Calculated properties

crystal; symmetry; case; functional; surface energy [J/m²]
Mg4NiIn; P4/mmm, No. 123; (203) face, spin polarisation off; r2SCAN meta-GGA; 0.76
Hf2MoAl3; R-3m; (11-20) surface; r2SCAN meta-GGA; 2.07
Ga2S3; P-3m1, No. 164; (0001) face; r²SCAN+rVV10; 0.13
MoB3; R-3m, No. 166; (01-12) face; r2SCAN meta-GGA; 2.77
LiP; P21/c, No. 14; (10-1) face; r2SCAN meta-GGA; 0.41
HgCd2O3; C2/m; (11-2) surface; r2SCAN meta-GGA; 0.53
Hf4NiAs; I422, No. 97; (103) face, spin polarisation off; r2SCAN meta-GGA; 2.10
Mn2Pd5Zn; Pbam, No. 55; (010) face; r2SCAN meta-GGA; 1.75